DFT results

monoclinic rubidium cerium mercury oxide RbCeHgO3 (space group C2/m) was studied in r2SCAN, where its formation energy equals -2.28 eV/atom.

rhombohedral Mn3CSb (space group R-3m) was studied in r2SCAN, where its formation energy equals -0.09 eV/atom.

Within r2SCAN, V14Fe3B2 (space group Cmmm) is found to have a formation energy of -0.22 eV/atom.

Within HSE06, CuSiO3 (space group Pmma) is found to have a formation energy of -2.03 eV/atom.

BaSrHf2N4 (space group R-3m) was studied in r2SCAN, where its formation energy equals -1.49 eV/atom.

Within r2SCAN+rVV10, orthorhombic molybdenum(V) sulfide (space group Cmcm) is found to have a formation energy of -0.69 eV/atom.

monoclinic gold uranium telluride Au2UTe6 (space group C2/m) was studied in r2SCAN+rVV10, where its formation energy equals -0.33 eV/atom.

Within r2SCAN, YCo3Ti2N4 (space group C2/m) is found to have a formation energy of -1.09 eV/atom.

Within r2SCAN+U, cubic lithium magnesium molybdenum oxide Li3Mg2Mo3O8 (space group I213) is found to have a formation energy of -2.27 eV/atom.

Within r2SCAN, ScCo2Sn (space group Fm-3m) is found to have a formation energy of -0.36 eV/atom.

Ba3BiP (space group Pnma) was studied in r2SCAN+rVV10, where its formation energy equals -1.22 eV/atom.

Within r2SCAN, CuGa2Si2 (space group P2/c) is found to have a formation energy of -0.01 eV/atom.

Within r2SCAN, InNbWN4 (space group R3) is found to have a formation energy of -0.44 eV/atom.

cubic Hg4Se3IF (space group P-43m) was studied in r2SCAN+rVV10, where its formation energy equals -0.45 eV/atom.

Within r2SCAN, Y2ScH6 (space group I4/mmm) is found to have a formation energy of -0.77 eV/atom.

Within r2SCAN, SrErAgSi3 (space group Fmmm) is found to have a formation energy of -0.54 eV/atom.